Simulation summary

Formula & Symmetry & Case & Method & Remark & Isotropic ¹³⁷Ba hyperfine coupling a [MHz] & Anisotropic ¹³⁷Ba hyperfine parameter b (A∥ = a + 2b) [MHz] \\
\hline
monoclinic HfO2 & P21/c & Ba on Hf's site next to Nb on Hf's site, charge -2, spin 1/2, about C1 symmetry, nucleus: Ba with 7 O at 2.37 to 2.59 Å, part of the defect, 3.34 Å from the atom with the most spin & HSE06 hybrid DFT & the isotropic part lacks core polarization & -2.48 & 0.40 \\